Task: estimate the r²SCAN+U+rVV10 result for Ta2VF12 (space group P-1).
Answer: effective mass of electrons 17.00 m_0

Task: estimate the r²SCAN+rVV10 result for CrTa2Te6 (space group P-1) (remark: metallic, and in good metals electrons carry most of the heat).
Answer: B/G ratio 1.53, vl 2.56 km s⁻¹, speed of sound (transverse waves) 1.51 km s⁻¹, average sound speed v_avg 1.67 km s⁻¹, Debye temperature θD 164 K and minimum phonon thermal conductivity 0.34 W m⁻¹ K⁻¹

Task: estimate the DFT-r2SCAN result for C2Nb4PSb (space group P-6m2).
Answer: electric field gradient (EFG) Vzz at phosphorus nuclei -1.38 ×10²¹ V/m² and EFG asymmetry parameter η at the P site 0.00

Task: estimate the DFT-r2SCAN result for YHf3Ru4 intermetallic (space group R-3m).
Answer: plasma energy ħω_p 5.09 eV, Fermi velocity vF (rms) 8.64 ×10⁵ m/s, electrical resistivity times electron MFP 16.8 ×10⁻¹⁶ Ω m², ħω_p,min 5.07 eV, largest principal plasma frequency 5.12 eV and resistivity × MFP along the best axis 16.7 ×10⁻¹⁶ Ω m²

Q: What does DFT-r2SCAN give for Ba4PdSi3 (space group Pmm2)?
A: The N_5d(EF) of Ba in states/(eV·Ba atom) is 0.55, the N_4d(EF) of Pd in states/(eV·Pd atom) is 0.18 and the N_3p(EF) of Si in states/(eV·Si atom) is 0.22.

Task: estimate the DFT-r2SCAN result for monoclinic trinickel tetraselenide.
Answer: elastic constant C11 112 GPa, elastic constant C12 64.4 GPa, elastic constant C13 46.7 GPa, elastic constant C22 162 GPa, elastic constant C23 55.6 GPa and elastic constant C33 145 GPa

Q: What does DFT-r2SCAN give for AcB2BrO4 (space group P-1)?
A: The energy above the convex hull is 0.0 meV per atom, the cohesive energy (E_coh) is 6.49 eV atom⁻¹, the volumetric mass density is 5.42 g/cc and the formation energy with SOC is -2.913 eV atom⁻¹.

Task: estimate the DFT-r2SCAN result for Ba2SrSbO6 (space group Fm-3m).
Answer: mean O spin magnetic moment including the spin polarization it induces 0.17 μB

Q: What does DFT-r2SCAN give for Ca2Ag4Ga3Sn intermetallic (space group P-4m2)?
A: The Bader partial charge averaged over Ca sites is 1.44 e, the Bader partial charge averaged over Ag sites is -0.65 e, the Bader partial charge averaged over Ga sites is -0.07 e and the Bader partial charge averaged over Sn sites is -0.06 e.

Task: estimate the r²SCAN+rVV10 result for HfTi2Te4 (space group C2/m).
Answer: occupation n_5d per Hf atom 3.1, occupation n_3d per Ti atom 2.9, centre of gravity of the occupied Ti 3d states with respect to the Fermi energy -2.02 eV, occupation n_5s per Te atom 1.7, centre of gravity of the occupied Te 5s states with respect to the Fermi energy -12.15 eV and occupation n_5p per Te atom 4.5

Task: estimate the DFT-r2SCAN result for CrFSe2Si (space group P4/mmm).
Answer: Im ε_inter at ħω = 3 eV 4.3 and Im ε_inter at ħω = 5 eV 7.3

Task: estimate the r²SCAN+rVV10 result for C11H11NO5 (space group P-1).
Answer: [1−11] hole mass 5.2 m_0, hole effective mass at 22° from the normal to the bc plane 22 m_0 and hole mass 3° off [011] 49 m_0

Q: What does DFT-r2SCAN give for tantalum dioxide (TaO2) (space group Pbca)?
A: The N_5d(EF) of Ta in states/(eV·Ta atom) is 0.11 and the N_2p(EF) of O in states/(eV·O atom) is 0.015.

Q: What does DFT-r2SCAN give for the manganese nickel antimonide MnNi5Sb (space group P4/mmm)?
A: The N(EF) including spin-orbit coupling is 0.63 per eV per atom.

Q: What does DFT-r2SCAN give for KS4SiYb (space group P21)?
A: The electron effective mass me* along the a direction is 9.6 m_0.

Q: What does GW (G₀W₀@r²SCAN) give for CdAl4O7 (space group C2/c)?
A: The theoretical minimum direct energy gap is 6.15 eV, the renormalisation factor Z at the valence-band maximum is 0.79, the quasiparticle weight at the conduction band minimum is 0.86, the theoretical E_gap with SO coupling is 6.13 eV and the theoretical minimum direct band gap with spin-orbit coupling is 6.15 eV.